tetragonal Rb2NaZnF6 [I4/mmm], using the K2NaZnF6 cell parameters by PET-MAD-S 1.6 (machine-learned potential) → shear modulus (Hill average) 28.46 GPa, Young's modulus (Hill average) 74.10 GPa, Poisson's ratio (Hill average) 0.302, longitudinal speed of sound in a polycrystal 4.744 km/s, transverse speed of sound in a polycrystal 2.528 km/s, elastic Debye temperature 349.6 K
monoclinic SrNiPt3S5O3 [Cm] by PET-OMat-S (machine-learned potential) → shear modulus (Hill average) 23.45 GPa, Young's modulus (Hill average) 60.61 GPa, Poisson's ratio (Hill average) 0.292, longitudinal speed of sound in a polycrystal 3.707 km/s, transverse speed of sound in a polycrystal 2.008 km/s, elastic Debye temperature 243.2 K
tetragonal NbW4Mo5 [P4/mmm] by MACE-MPA-0 (machine-learned potential) → shear modulus (Hill average) 128.9 GPa, Young's modulus (Hill average) 341.6 GPa, elastic constant C11 559.5 GPa, elastic constant C12 206.4 GPa, elastic constant C13 210.5 GPa, elastic constant C33 561.0 GPa
trigonal Cd7HgS6Se2 [P3m1] by SevenNet-0 (machine-learned potential) → shear modulus (Hill average) 13.22 GPa, Young's modulus (Hill average) 36.36 GPa, elastic constant C11 66.41 GPa, elastic constant C12 41.89 GPa, elastic constant C13 35.49 GPa, elastic constant C33 77.58 GPa
monoclinic SrCaPt2O6 [C2/m] by DFT (r2SCAN) → shear modulus (Hill average) 77.19 GPa, Young's modulus (Hill average) 200.2 GPa, Poisson's ratio (Hill average) 0.297, longitudinal speed of sound in a polycrystal 5.596 km/s, transverse speed of sound in a polycrystal 3.007 km/s
cubic HfVF6 [Fm-3m] by WC → shear modulus (Hill average) 29.17 GPa, Young's modulus (Hill average) 78.39 GPa, elastic constant C11 233.2 GPa, elastic constant C12 8.78 GPa, elastic constant C44 6.09 GPa, largest spin moment on one atom 2.683 μB
orthorhombic CaTlSn4 [Immm] by PET-OMat-S (machine-learned potential) (remark: doubtful: it relaxed to a cell whose proportions differ from the given one's by over 8%) → shear modulus (Hill average) 11.96 GPa, Young's modulus (Hill average) 32.51 GPa, Poisson's ratio (Hill average) 0.359, longitudinal speed of sound in a polycrystal 2.808 km/s, transverse speed of sound in a polycrystal 1.317 km/s, elastic Debye temperature 143.9 K
Y5P [R-3m] by SevenNet-l3i5 (machine-learned potential) → shear modulus (Hill average) 17.82 GPa, Young's modulus (Hill average) 47.01 GPa, elastic constant C11 67.78 GPa, elastic constant C12 34.50 GPa, elastic constant C13 30.03 GPa, elastic constant C33 64.82 GPa
zinc-blende BeSe [F-43m] by PET-MAD-S 1.6 (machine-learned potential) → shear modulus (Hill average) 55.92 GPa, Young's modulus (Hill average) 135.0 GPa, elastic constant C11 129.2 GPa, elastic constant C12 50.50 GPa, elastic constant C44 70.79 GPa, Poisson's ratio (Hill average) 0.207
Be2HgSSe2 [Cmc21] by DFT (PBEsol) → shear modulus (Hill average) 37.24 GPa, Young's modulus (Hill average) 95.43 GPa, Poisson's ratio (Hill average) 0.281, longitudinal speed of sound in a polycrystal 4.544 km/s, transverse speed of sound in a polycrystal 2.507 km/s
tetragonal FePd6Cu [P4/mmm] by PET-OMat-S (machine-learned potential) → shear modulus (Hill average) 53.80 GPa, Young's modulus (Hill average) 143.7 GPa, elastic constant C11 184.4 GPa, elastic constant C12 126.0 GPa, elastic constant C13 127.5 GPa, elastic constant C33 180.8 GPa
cubic LiMgNiPb [F-43m] by MACE-MPA-0 (machine-learned potential) → shear modulus (Hill average) 35.32 GPa, Young's modulus (Hill average) 88.57 GPa, elastic constant C11 90.78 GPa, elastic constant C12 44.58 GPa, elastic constant C44 46.94 GPa, Poisson's ratio (Hill average) 0.254
orthorhombic HfV2C [Cmcm] by MACE-MPA-0 (machine-learned potential) → shear modulus (Hill average) 72.32 GPa, Young's modulus (Hill average) 189.9 GPa, Poisson's ratio (Hill average) 0.313, longitudinal speed of sound in a polycrystal 5.297 km/s, transverse speed of sound in a polycrystal 2.762 km/s, elastic Debye temperature 393.3 K
monoclinic Ta2SiGe3 [C2] by PET-OMAD-S (machine-learned potential) → shear modulus (Hill average) 107.5 GPa, Young's modulus (Hill average) 265.0 GPa, Poisson's ratio (Hill average) 0.232, longitudinal speed of sound in a polycrystal 5.320 km/s, transverse speed of sound in a polycrystal 3.142 km/s, elastic Debye temperature 416.1 K
ZrTiCo2 [P42/mmc] by PET-OMat-S (machine-learned potential) → shear modulus (Hill average) 45.60 GPa, Young's modulus (Hill average) 122.4 GPa, highest zone-centre vibration of the computed cell 266.4 cm⁻¹, energy relative to the Fm-3m order 1.796 meV/atom, Poisson's ratio (Hill average) 0.342, longitudinal speed of sound in a polycrystal 5.124 km/s
trigonal CoRuF6 [P312] by MACE-MPA-0 (machine-learned potential) → shear modulus (Hill average) 26.31 GPa, Young's modulus (Hill average) 67.62 GPa, elastic constant C11 80.75 GPa, elastic constant C12 36.37 GPa, elastic constant C13 36.95 GPa, elastic constant C33 90.90 GPa